Ta₄V₂C₃ (#156), niobium substituting for tantalum (site 3 of 4), substitution level 1/16 by HISS -> D(E) averaged from about 0.4 eV below to about 0.4 eV above E_F 0.277 states/eV per atom
Co₂CuSi₂ (#127), rhodium substituting for cobalt, substitution level 1/12 by WC -> D(E) averaged from about 0.4 eV below to about 0.4 eV above E_F 0.334 states/eV per atom
Sr3Ag2Zn2P4 (P-3m1), Se substituting for P (4-fold site), 1 in 16 by vdW-DF2 -> D(E) averaged from about 0.4 eV below to about 0.4 eV above E_F 0.108 states/eV per atom
RhSn₂ (#140) by DFT (LDA) -> D(E) averaged from about 0.4 eV below to about 0.4 eV above E_F 0.395 states/eV per atom
Hf6N2O (P-31m), neutral Hf vacancy, 27-atom cell by DFT (r2SCAN) -> D(E) averaged from about 0.4 eV below to about 0.4 eV above E_F 0.574 states/eV per atom
Pd₄Mn₅PtNi₄ (#38) by DFT (r2SCAN) (remark: not the ground state) -> D(E) averaged from about 0.4 eV below to about 0.4 eV above E_F 0.683 states/eV per atom, spin polarization near the Fermi level -56.86 %, maximum site-projected spin moment 4.243 μ_B, ΔE_mix vs. I4mm Pd₂Pt₃Ni₂ and I4mm Pd₂Mn₃Ni₂ -133.4 meV per atom
Au₃Ag₂In (#59), neutral indium-on-silver antisite defect, 24 atoms per supercell by hybrid DFT (HSE06) -> D(E) averaged from about 0.4 eV below to about 0.4 eV above E_F 0.247 states/eV per atom
GaB₃N₂P₂ (#8), neutral phosphorus vacancy (next to 2 B), 32 atoms per supercell by r2SCAN+SOC -> D(E) averaged from about 0.4 eV below to about 0.4 eV above E_F 0.142 states/eV per atom
PtSTe (#6) by rMS-RPBEl -> D(E) averaged from about 0.4 eV below to about 0.4 eV above E_F 0.320 states/eV per atom
C15 TaV₂, antimony substituting for tantalum, substitution level 1/8 by r2SCAN+SOC -> D(E) averaged from about 0.4 eV below to about 0.4 eV above E_F 1.116 states/eV per atom
CdZn₂SeTe₂ (#21), neutral lithium in an interstitial position, 24 atoms per supercell by DFT-PBEsol -> D(E) averaged from about 0.4 eV below to about 0.4 eV above E_F 0.207 states/eV per atom
Pt₅S₅Se₄Te (#156), neutral selenium vacancy (site 4 of 4), 45 atoms per supercell by TM -> D(E) averaged from about 0.4 eV below to about 0.4 eV above E_F 0.284 states/eV per atom
Zr₅Pb₃O (#193), neutral lead-on-zirconium antisite defect (17-fold site), 36 atoms per supercell by hybrid DFT (HSE06) -> D(E) averaged from about 0.4 eV below to about 0.4 eV above E_F 0.393 states/eV per atom
La₂Ag₄InGa₃ (#115), tin substituting for indium, substitution level 1/4 by r2SCAN+SOC -> D(E) averaged from about 0.4 eV below to about 0.4 eV above E_F 0.543 states/eV per atom
BaCaMg (#12) by hybrid DFT (HSE06) -> D(E) averaged from about 0.4 eV below to about 0.4 eV above E_F 0.994 states/eV per atom
In2Au4BiSb (Amm2) by hybrid DFT (HSE06) -> D(E) averaged from about 0.4 eV below to about 0.4 eV above E_F 0.325 states/eV per atom
W₃Ni₂N (#213), oxygen substituting for nitrogen, substitution level 1/4 by SCAN+rVV10 -> D(E) averaged from about 0.4 eV below to about 0.4 eV above E_F 0.491 states/eV per atom
TaW₃Mo₄ (#47) by rev-vdW-DF2 -> D(E) averaged from about 0.4 eV below to about 0.4 eV above E_F 0.478 states/eV per atom
GdOs2Si2 (I4/mmm) by LDA+U+SOC -> D(E) averaged from about 0.4 eV below to about 0.4 eV above E_F 0.567 states/eV per atom, maximum site-projected spin moment 6.868 μ_B, maximum on-site orbital magnetic moment (absolute value) 0.005 μ_B
NiAgAl3 (I4mm), In substituting for Al (next to 4 Ag and 8 Al), 1 in 15 by SG4 -> D(E) averaged from about 0.4 eV below to about 0.4 eV above E_F 0.421 states/eV per atom
copper (#225), substitutional gallium, substitution level 1/27 by DFT (r2SCAN) -> D(E) averaged from about 0.4 eV below to about 0.4 eV above E_F 0.270 states/eV per atom
Pd₆BBi₂ (#225), tin substituting for bismuth, substitution level 1/8 by DFT (r2SCAN) -> D(E) averaged from about 0.4 eV below to about 0.4 eV above E_F 0.553 states/eV per atom
ZrSi2 (C2/c), Sr substituting for Zr, 1 in 10 by DFT (r2SCAN) -> D(E) averaged from about 0.4 eV below to about 0.4 eV above E_F 0.196 states/eV per atom
La2Zn3MnGe4 (P-4m2), neutral H interstitial, 30-atom cell by DFT (r2SCAN) -> D(E) averaged from about 0.4 eV below to about 0.4 eV above E_F 0.323 states/eV per atom, spin polarization near the Fermi level -32.91 %, net magnetic moment of the simulation cell (spin only) 10.84 μ_B, maximum site-projected spin moment 3.811 μ_B